ScCdAgI6 (P312, no. 149) was studied in r²SCAN+rVV10, where its E_form equals -0.9 eV per atom.